crystal, system, functional, remark, ¹⁷O NMR quadrupolar coupling parameter C_Q [MHz]
a-InGaZnO4, "O atom (bonded to 2 Ga and 1 Zn; 2.88 Å from the defect) at interstitial H (charge -1; as H on metal; nearest metals In at 2.1 Å, In at 2.1 Å, Zn at 2.7 Å, Ga at 2.7 Å and In at 2.7 Å)", LAK on r2SCAN geometries, such values missed their lab check; a learned potential made the glass; usually not the lowest form at this charge, 3.54